Calculated properties

r2SCAN on HSE06 geometries run on monoclinic zirconium dioxide (#14), Mo on the Zr site (MoZr), charge 0, spin 1, about C1 symmetry, nucleus: Zr with 7 O at 2.05 to 2.28 Å, 3.43 Å from the atom with the most spin (remark: not checked against measurements) finished: quadrupolar coupling constant of ⁹¹Zr = -21.1 MHz
HSE06 run on ordered Hf0.5Zr0.5O2 (#7), Y-Ti pair (YHf–TiHf), polar orthorhombic phase, Hf and Zr in alternate (001) planes, charge 0, spin 1/2, about C1 symmetry, nucleus: Zr with 7 O at 2.03 to 2.25 Å, 3.18 Å from the atom with the most spin (remark: not checked against measurements; a lower, rearranged state exists) finished: quadrupolar coupling constant of ⁹¹Zr = -31.7 MHz, asymmetry parameter η = 0.72
PBEsol on HSE06 geometries run on 2H-aluminum nitride, Zr-Zn pair (ZrAl–ZnAl), charge -1, spin 1/2, about Cs symmetry, nucleus: Zr with 5 N at 1.99 to 2.70 Å, part of the defect and with the most spin (remark: not checked against measurements) finished: quadrupolar coupling constant of ⁹¹Zr = -26.7 MHz
HSE06 run on zircon (ZrSiO4), H-H pair (H_i–H_i), charge +1, spin 1/2, about C1 symmetry, nucleus: Zr with 8 O at 2.16 to 2.49 Å, with the most spin (remark: not checked against measurements; this charge is never the stable one) finished: quadrupolar coupling constant of ⁹¹Zr = -57.2 MHz, asymmetry parameter η = 0.38
PBEsol on HSE06 geometries run on alpha-aluminum oxide (#167), Zr-Ca pair (ZrAl–CaAl), charge +2, spin 1, about C1 symmetry, nucleus: Zr with 6 O at 2.00 to 2.10 Å, part of the defect, 5.35 Å from the atom with the most spin finished: quadrupolar coupling constant of ⁹¹Zr = -26.8 MHz, ∫(ρ↑ − ρ↓) dV over the atom's Voronoi cell = -0.001 electrons